Simulation summary

formula & symmetry & method & width of hyperbolic range [eV] & mean interband ε2 from 800 to 2500 nm \\
\hline
La-Y-Cu-Zn compound LaYCuZn & P4mm, no. 99 & r2SCAN & 0.00 & 37 \\